Al2Ir2FeHf2Mg in P-4m2 was studied in DFT-r2SCAN, where its states at Fermi level with spin-orbit coupling equals 0.45 per eV per atom and its cohesive energy with spin-orbit coupling equals 5.47 eV/atom.
Within DFT-r2SCAN, SrMgZn2Ga in I4mm is found to have an interband ε2 (3 eV) of 13 and an interband ε2 (5 eV) of 3.6.